DFT results

1. WMo$_{2}$ (space group C2/m): r²SCAN electrons per atom (filled shells, W 5d) 4.8, band centre from the Fermi level (filled shells, W 5d) -3.15 eV, electrons per atom (filled shells, Mo 4d) 5.2, band centre from the Fermi level (filled shells, Mo 4d) -3.04 eV